compound; space group; theory; remark; result
CuRuO5; P21/c; r2SCAN+rVV10; -; "maximum local moment m_max 0.25 μ_B; magnetisation μ0M 0.00 T; lowest energy among non-FM spin configurations, referenced to FM -7 meV per magnetic atom"
Bi2MnS6Sn; #4; r2SCAN+rVV10; -; "maximum local moment m_max 3.65 μ_B; magnetisation μ0M 0.00 T; lowest energy among non-FM spin configurations, referenced to FM -8 meV per magnetic atom"
CCrFe2Nb3; #227; r²SCAN; -; "maximum local moment m_max 2.56 μ_B; magnetisation μ0M 0.50 T; abs((N_↑ − N_↓)/(N_↑ + N_↓)) at EF 59 %; lowest energy among non-FM spin configurations, referenced to FM 50 meV per magnetic atom"
CrF8Ti; #2; r2SCAN+U+rVV10; the magnetic order is undecided; "maximum local moment m_max 1.56 μ_B; magnetisation μ0M 0.19 T; lowest energy among non-FM spin configurations, referenced to FM 0.0 meV per magnetic atom"
Mg9CoPd2Au6; P-31m; r²SCAN; -; "maximum local moment m_max 1.81 μ_B; magnetisation μ0M 0.07 T; abs((N_↑ − N_↓)/(N_↑ + N_↓)) at EF 1 %; lowest energy among non-FM spin configurations, referenced to FM 16 meV per magnetic atom"
Ba4O12Ta3Ti; #229; r²SCAN; -; "maximum local moment m_max 0.50 μ_B; magnetisation μ0M 0.00 T; abs((N_↑ − N_↓)/(N_↑ + N_↓)) at EF 0.00 %; lowest energy among non-FM spin configurations, referenced to FM -12 meV per magnetic atom"
BiInNbTe5; P3; r2SCAN+rVV10; the magnetic order is undecided; "maximum local moment m_max 0.26 μ_B; magnetisation μ0M 0.01 T; abs((N_↑ − N_↓)/(N_↑ + N_↓)) at EF 2 %; lowest energy among non-FM spin configurations, referenced to FM 0.0 meV per magnetic atom"
Fe3Sn4V3; #8; r²SCAN; the magnetic order is undecided; "maximum local moment m_max 2.81 μ_B; magnetisation μ0M 0.18 T; abs((N_↑ − N_↓)/(N_↑ + N_↓)) at EF 2 %"
Mo2Si2O7; P21/c; r2SCAN+U; -; "maximum local moment m_max 1.68 μ_B; magnetisation μ0M 0.00 T"
MgReO3; R3c; r²SCAN; -; "maximum local moment m_max 1.30 μ_B; magnetisation μ0M 0.00 T; lowest energy among non-FM spin configurations, referenced to FM -227 meV per magnetic atom"
SrNiHf2O6; Pmma; r2SCAN+U; -; "maximum local moment m_max 1.65 μ_B; magnetisation μ0M 0.00 T; lowest energy among non-FM spin configurations, referenced to FM -99 meV per magnetic atom"
Se4TeTi2V; #143; r2SCAN+rVV10; the magnetic order is undecided; "maximum local moment m_max 2.08 μ_B; magnetisation μ0M 0.05 T; abs((N_↑ − N_↓)/(N_↑ + N_↓)) at EF 11 %; lowest energy among non-FM spin configurations, referenced to FM -18 meV per magnetic atom"
Fe2GaCrO6; Cm; r2SCAN+U; -; "maximum local moment m_max 3.97 μ_B; magnetisation μ0M 0.00 T; lowest energy among non-FM spin configurations, referenced to FM -123 meV per magnetic atom"
BiFe3O6; #19; r2SCAN+U+rVV10; -; "maximum local moment m_max 3.97 μ_B; magnetisation μ0M 0.00 T; lowest energy among non-FM spin configurations, referenced to FM -112.5 meV per magnetic atom"
K2NiO3; #15; r²SCAN; -; "maximum local moment m_max 1.10 μ_B; magnetisation μ0M 0.00 T"
GeY2; #24; r²SCAN; -; "maximum local moment m_max 0.33 μ_B; magnetisation μ0M 0.01 T; abs((N_↑ − N_↓)/(N_↑ + N_↓)) at EF 1 %; lowest energy among non-FM spin configurations, referenced to FM -27 meV per magnetic atom"